First-principles data

With a constant relaxation time in r2SCAN with spin-orbit coupling, we obtain for Sr2IrH5 (I4mm) (temperature: 600, doping: 20) a Seebeck coefficient at 600 K and an electron concentration of 10²⁰ cm⁻³ in the constant relaxation time approximation of -272 μV K⁻¹ and a Seebeck coefficient at 600 K and a hole concentration of 10²⁰ cm⁻³ in the constant relaxation time approximation of 285 μV K⁻¹. With Boltzmann transport at a constant relaxation time (r2SCAN's bands fitted to HSE06's, with spin-orbit coupling), we obtain for cesium hydride (Cmcm, #63) (temperature: 600, bands: hse06, doping: 20) a Seebeck coefficient at 600 K and an electron concentration of 10²⁰ cm⁻³ in the constant relaxation time approximation of -207 μV K⁻¹, an electron conductivity effective mass m*c (n = 10²⁰ cm⁻³, T = 600 K) of 0.46 m₀, an n-type Fermi surface complexity factor Nv*K* at 10²⁰ cm⁻³ and 600 K of 3.7, a power factor S²σ at optimal electron doping at 600 K for a relaxation time of 10 fs of 29.9 μW/(cm K²), a peak thermoelectric power factor (PF) for electrons along the most favorable axis at 600 K with a constant relaxation time of 10 fs of 33.4 μW/(cm K²) and an n-type PF_best/PF_worst at 600 K and the optimal doping for the best axis of 1.3. Calculations on Ca2PdH4 (I4/mmm, #139) (temperature: 600, bands: hse06, doping: 20) with Boltzmann transport at a constant relaxation time (r2SCAN's bands fitted to HSE06's, with spin-orbit coupling) yield a Seebeck coefficient at 600 K and an electron concentration of 10²⁰ cm⁻³ in the constant relaxation time approximation of -228 μV K⁻¹, an electron conductivity effective mass m*c (n = 10²⁰ cm⁻³, T = 600 K) of 0.29 m₀, an n-type Fermi surface complexity factor Nv*K* at 10²⁰ cm⁻³ and 600 K of 9.9, a power factor S²σ at optimal electron doping at 600 K for a relaxation time of 10 fs of 56.3 μW/(cm K²), a peak thermoelectric power factor (PF) for electrons along the most favorable axis at 600 K with a constant relaxation time of 10 fs of 84.3 μW/(cm K²) and an n-type PF_best/PF_worst at 600 K and the optimal doping for the best axis of 196.8. With Boltzmann transport at a constant relaxation time (r2SCAN's bands fitted to HSE06's, with spin-orbit coupling), we obtain for lithium hydride (P63/mmc, #194) (temperature: 600, bands: hse06, doping: 20) a Seebeck coefficient at 600 K and an electron concentration of 10²⁰ cm⁻³ in the constant relaxation time approximation of -230 μV K⁻¹, an electron conductivity effective mass m*c (n = 10²⁰ cm⁻³, T = 600 K) of 0.59 m₀, an n-type Fermi surface complexity factor Nv*K* at 10²⁰ cm⁻³ and 600 K of 3.4, a power factor S²σ at optimal electron doping at 600 K for a relaxation time of 10 fs of 31.1 μW/(cm K²), a peak thermoelectric power factor (PF) for electrons along the most favorable axis at 600 K with a constant relaxation time of 10 fs of 36.2 μW/(cm K²) and an n-type PF_best/PF_worst at 600 K and the optimal doping for the best axis of 1.7. With Boltzmann transport at a constant relaxation time (r2SCAN's bands fitted to HSE06's, with spin-orbit coupling), we obtain for Li4SrSb2 (R-3m, #166) (temperature: 600, bands: hse06, doping: 20) a Seebeck coefficient at 600 K and an electron concentration of 10²⁰ cm⁻³ in the constant relaxation time approximation of -219 μV K⁻¹, an electron conductivity effective mass m*c (n = 10²⁰ cm⁻³, T = 600 K) of 0.41 m₀, an n-type Fermi surface complexity factor Nv*K* at 10²⁰ cm⁻³ and 600 K of 5.1, a power factor S²σ at optimal electron doping at 600 K for a relaxation time of 10 fs of 38.4 μW/(cm K²), a peak thermoelectric power factor (PF) for electrons along the most favorable axis at 600 K with a constant relaxation time of 10 fs of 55.1 μW/(cm K²) and an n-type PF_best/PF_worst at 600 K and the optimal doping for the best axis of 1.8.